Computed values

Task: estimate the GGA-PBEsol result for the band of the torsion of OH bonded to Si (one mode per cell) at the reacting site before the step O-MoCl4* + N2H4 → O-MoCl3(NHNH2)* + HCl (earlier: MoCl5 binds at O-H and loses Cl as HCl) on α-cristobalite SiO2(101) with 4.9 single silanols per nm² (1.6 nm² cell) (remark: such values missed their lab check in r2SCAN+rVV10).
Answer: ω_harm 528 cm^-1